First-principles data

Compound; Case; Functional; Remark; BE(Cl 2p3/2) relative to E_vac of the surface prior to adsorption (single-line experimental calibration) [eV]
fluorinated monoclinic HfO2(-111) surface (18.3 F/nm²); "Cl atom (bonded to Mo; one of 4 alike) of intact adsorbed MoOCl4, areal coverage of 0.76 per square nanometer"; HSE06 ΔSCF on r2SCAN+rVV10 geometries; "its lab check passed, but had no case like this; the surface is metastable, as it has a lower form"; 204.69